First-principles data

r2SCAN meta-GGA run on rhombohedral ScHfP2 (No. 166) finished: modulus of rigidity = 82.4 GPa, modulus of elasticity = 203 GPa, Poisson ratio = 0.23, mass per unit volume = 6.50 g cm⁻³, K = 125 GPa, universal anisotropy index (5G_V/GR + KV/KR − 6) = 0.63
r2SCAN meta-GGA run on tetragonal BaZnPF (No. 129) finished: modulus of rigidity = 34.2 GPa, modulus of elasticity = 86.2 GPa, Poisson ratio = 0.26, mass per unit volume = 5.15 g cm⁻³, K = 59.9 GPa, universal anisotropy index (5G_V/GR + KV/KR − 6) = 0.20